Computed values

1. Ir monomer on Hf(0001): DFT (PBEsol) (remark: the same calculation in r2SCAN+rVV10 missed its lab check on barriers) hopping diffusion barrier in the easiest direction 0.410 eV
2. Si(100)-(2×1), with one NH2 and one H on each dimer, and every NH2 on the same side of the row, Ga atom (bonded to 3 C, and to N of the surface) of intact adsorbed GaMe3, coverage 0.85 per nm²: PBEsol ΔSCF on r²SCAN+rVV10 geometries (remark: not checked against measurements) core-level Ga 2p3/2 binding-energy shift (relative to Ga bonded to 3 C in gaseous GaMe3) -2.98 eV
3. amorphous Al2O3 film on amorphous InGa3Zn2O8, Al atom (bonded to 4 O at 1.79 to 2.11 Å and 1 N at 1.84 Å; bonded to the added N; 3.6 Å into the amorphous Al2O3 from the interface) at an O vacancy with added N (charge -1; 5.4 Å into the amorphous Al2O3 from the interface) in a stack: r²SCAN ΔSCF on HSE06 geometries (remark: atoms' shifts narrowly missed their lab check; one small model of the interface; includes a wider rearrangement of the stack; the frozen core made Al's shifts 12% off in test molecules) core-level Al 2p binding-energy shift (relative to the mean line inside the amorphous Al2O3 without the defect) -0.21 eV
4. α-cristobalite SiO2(101) with 4.9 single silanols per nm², band of the C-C stretch of CH bonded to two C and Hf (the lower in wavenumber of 2 such; 2 modes per cell) at the reacting site after the step O-H* + HfCp2Me2 → O-Hf(C5H5)2Me* + CH4, 1.6 nm² cell: r²SCAN+rVV10 (remark: not checked against measurements; the product may have lower forms) infrared intensity (per cell, field normal to the surface) 1.3 km/mol
5. β-Si3N4(0001) functionalized with 6.0 NH2 and 6.0 NH per square nanometer, reaction N-H* + GeH4 → N-GeH3* + H2 (first ligand exchange), simulation cell of area 1.50 nm²: HSE06-D3(BJ)//r²SCAN+rVV10 (remark: r2SCAN+rVV10 missed its lab check on barriers) activation barrier (from the adsorbed state) 1.87 eV, transition-state energy (relative to the separated reactants) 1.58 eV, reverse barrier (from the adsorbed products) 1.70 eV, overall barrier (largest rise from any state to a later one, desorption included) 1.87 eV
6. wurtzite AlN in P6_3mc, Al-site B neighboring Al-site Hf, defect charge of -1: DFT (r2SCAN) (remark: such values missed their lab check; the ground state's spin is unsure) initial-state N 1s binding-energy shift from the perfect crystal (one atom 1.5 Å from the defect's centre) -0.13 eV, initial-state N 1s binding-energy shift from the perfect crystal (one atom 2.3 Å from the defect's centre, the lower in value of 2 sorts there) -0.49 eV, initial-state N 1s binding-energy shift from the perfect crystal (one atom 2.3 Å from the defect's centre, the higher in value of 2 sorts there) -0.20 eV, initial-state N 1s binding-energy shift from the perfect crystal (one atom 2.4 Å from the defect's centre, the lower in value of 2 sorts there) -0.35 eV, initial-state N 1s binding-energy shift from the perfect crystal (one atom 2.4 Å from the defect's centre, the higher in value of 2 sorts there) -0.18 eV, initial-state N 1s binding-energy shift from the perfect crystal (one atom 3.1 Å from the defect's centre) -0.52 eV
7. wurtzite ZnO in P6_3mc, Zn-site Pt, q = 0, 2 unpaired spins, Pt displaced off-site, N_d = 1×10²⁰ cm⁻³, averaged over directions: HSE06 (partly with r²SCAN force constants) + T-matrix and Boltzmann transport (remark: the same calculation in r2SCAN missed its lab check; leaves out scattering by the defect's spin or reorientation) lattice thermal conductivity at 300 K (free paths limited by boundaries to 20 nm) 8.85 W/(m K), lattice thermal conductivity at 300 K (free paths limited by boundaries to 100 nm) 14.5 W/(m K), lattice thermal conductivity at 300 K (free paths limited by boundaries to 1000 nm) 19.2 W/(m K)
8. Sc2Al in P6_3/mmc, randomly distributed Sc_Al substitutional defects, 5.9 defects per 100 lattice sites, i.e. 18% of the Al sublattice: LDA on PBEsol geometries density of states at the Fermi level 1.3 states/(eV atom)
9. zinc-blende ZnS(110) with as many H2S as top-layer Zn, one in three dissociated to SH and H, surface Zn atom (bonded to 3 S, and to S of the adsorbate; 2.1 Å below the adsorbate-free surface's top heavy atom) beside reacted EtSH (bonded to the surface, from which H2S came loose), adsorbed at a surface density of 0.82 × 10¹⁴ per cm²: r²SCAN on r²SCAN+rVV10 geometries (remark: the surface is metastable, as it has a lower form; other products may be lower) Bader charge of Zn (ground state) 0.93 e, Bader charge of Zn (with the core hole, counting its charge) 1.41 e
10. antipolar orthorhombic ZrO2 (space group Pbca) with substitutional magnesium at 3.12% of cation sites, charge-compensating vacancies at 1.56% of O sites and uncompensated vacancies at another 1.56% of O sites, zero external stress, random alloy modelled by one Zr31MgO62 SQS: HSE06 on r²SCAN+rVV10 geometries (remark: not checked against measurements) energy relative to the polar Pca21 phase -2.9 meV per formula unit
11. HfH(cyclo[CCHCHCHCH])(NH) adsorbed on Hf/N-terminated HfN(100): rev-vdW-DF2 (remark: this method missed its lab check) formation energy (against Hf(s), CH4(g), NH3(g) and H2(g)) 2.03 eV
12. Si3N4 on the polar faces of Al0.25Ga0.75N, Si atom (bonded to 4 N at 1.71 to 1.78 Å; 3.4 Å from the defect's centre; 3.2 Å into the amorphous Si3N4 from the interface at the N face (000-1) of Al0.25Ga0.75N) at an N vacancy (charge +3; 4.0 Å into the amorphous Si3N4 from the interface at the N face (000-1) of Al0.25Ga0.75N) in a stack: PBEsol ΔSCF on HSE06 geometries (remark: atoms' shifts narrowly missed their lab check; one small model of the interface; the frozen core made Si's shifts 12% too large in test molecules) core-level Si 2p binding-energy shift (relative to the mean line inside the amorphous Si3N4 without the defect) 0.99 eV, initial-state part of the Si 2p shift (relative to the mean line inside the amorphous Si3N4 without the defect) 1.11 eV, final-state (screening) part of the Si 2p shift (relative to the mean line inside the amorphous Si3N4 without the defect) -0.12 eV
13. non-crystalline AlOF, ligand transfer F* + Ga(NMe2)3 → NMe2* + GaF(NMe2)2, which hands NMe2 to a top Al atom (originally bonded to 4 F and 2 O), cell area 1.39 nm²: rev-vdW-DF2//r²SCAN+rVV10 (remark: r2SCAN+rVV10 missed its lab check on barriers; a higher saddle may lie on the way; a lower path may exist; one site of one small amorphous model; the barrier may be largely the molecule's release from another site; the starting site has a lower form) activation barrier (from the adsorbed state) 3.25 eV, transition-state energy (relative to the separated reactants) 0.18 eV, reverse barrier (from the adsorbed products) 1.94 eV, overall barrier (largest rise from any state to a later one, desorption included) 3.25 eV
14. aqueous scission of the silicon–oxygen bond in Si(GeH3)3-OH (a molecular model for SiGe) by HF in the presence of H3O⁺, associative reaction path, 1 M etchant as a preformed complex, 3 added explicit waters: LC-ωPBE-D3(BJ)/SMD//B3LYP-D4 (remark: this method missed its lab check) Gibbs energy of the reactant complex relative to the separated reactants (25 °C) 17.5 kJ/mol, Gibbs energy of the first transition state relative to the separated reactants (Si-F forms and H transfer, 25 °C) 38.0 kJ/mol, Gibbs energy of the intermediate relative to the separated reactants (adduct, 25 °C) 35.0 kJ/mol, Gibbs energy of the product complex relative to the separated reactants (25 °C) 7.2 kJ/mol
15. Ir in Fm-3m, decohesion at a (111) layer of copper atoms substituting for iridium, 3.91 Cu atoms/nm² (1 per 4 primitive surface cells), charge-neutral supercell, cleaved between atomic layers 2.22 Å apart, Cu on the relaxed cleavage surface: DFT (r2SCAN) work function (of the face with Cu) 5.38 eV
16. alpha-Al2O3, Al-site Ge neighboring Al-site Hf, charge -1, spin 1/2, about C3 symmetry, nucleus: Al with 6 O at 1.85 to 1.98 Å, 4.73 Å from the atom with the most spin, mean of 3 alike: hybrid DFT (HSE06) (remark: the isotropic part lacks core polarization) principal ²⁷Al hyperfine value (smallest in size) 4.62 MHz, principal ²⁷Al hyperfine value (middle in size) 4.70 MHz, principal ²⁷Al hyperfine value (largest in size) 5.74 MHz
17. the gas-phase abstraction Co(tmeda)Cl2 + O → Co(CH3N(CH2)CH2CH2N(CH3)CH3)Cl2 + OH, tmeda: tetramethylethylenediamine: r²SCAN-D4//ωB97X-D3(BJ) (remark: the same calculation in ωB97M-V missed its lab check on transition metals' reaction enthalpies; spin-contaminated) reaction enthalpy at 298 K -123.1 kJ/mol
18. clean, dimerized Si0.5Ge0.5(100) with p(2x2) dimer buckling, surface Si atom (bonded to 3 Ge, and to C of the adsorbate; 0.4 Å below the adsorbate-free surface's top heavy atom) beside reacted GaMe3 (split into C2H6Ga (on Ge) and CH3 (on Si)), adsorbed at a surface density of 0.82 × 10¹⁴ per cm²: PBEsol ΔSCF on r²SCAN+rVV10 geometries (remark: its lab check passed, but had no case like this; one random arrangement of the alloy; other products may be lower) core-level Si 2p3/2 binding energy (from the vacuum level of the adsorbate-free surface, calibrated to one measured line) 104.39 eV, core-level Si 2p3/2 binding-energy shift (relative to the substrate's own line) 0.09 eV
19. amorphous In-Ga oxide (In:Ga = 1:5), Ga atom (bonded to 5 O at 1.81 to 2.20 Å), defect-free, quenched sample 5: HSE06 on r²SCAN geometries (remark: such values missed their lab check; a learned potential made the glass; the sign means little, as η is near 1) quadrupole coupling C_Q of ⁷¹Ga -24.1 MHz
20. N2 on CH2CHCH2/Rh(111) at a precoverage of 3.0 CH2CHCH2/nm², A = 1.01 nm²: rev-vdW-DF2 (remark: this method missed its lab check on clean surfaces) adsorption energy (negative if bound) -0.59 eV, change in adsorption energy from the clean surface (positive if weaker) 0.05 eV
21. MoO2Cl2 on a graphite(0001) slab, adsorbed without dissociation, 0.77/nm²: rev-vdW-DF2//r²SCAN+rVV10 (remark: not checked against measurements) adsorption energy (negative if bound) -0.40 eV
22. clean Co(0001), ordered monolayer of the carboxylic acid C11H5F17O2 (R-COOH → RCOO* + ½ H2, R = 1H,1H,2H,2H-perfluorodecyl), packing density 3.17 molecules/nm², 1 per supercell: r²SCAN+rVV10 on rev-vdW-DF2 geometries (remark: not checked against measurements; uncertain by about 0.2 μB) change in the ferromagnetic slab's spin moment on coating 0.5 μB per molecule
23. amorphous In2O3 (a-In2O3), In atom (bonded to 5 O; 2.68 Å from the defect) at interstitial H (charge +1; as a hydroxyl; nearest metals In at 2.6 Å, In at 2.7 Å, In at 2.8 Å, In at 2.9 Å and In at 2.9 Å): LAK on r²SCAN geometries (remark: such values missed their lab check, which had only other elements; a learned potential made the glass) quadrupole coupling C_Q of ¹¹⁵In -120 MHz
24. gas-phase dissociative ionization e⁻ + Te(NH2)(OtBu) → Te(NH2)⁺ + OtBu + 2 e⁻: CCSD(T)//ωB97X-D3(BJ) (remark: not checked against measurements; a ground state's spin is unsure) thermochemical threshold energy at 0 K 10.64 eV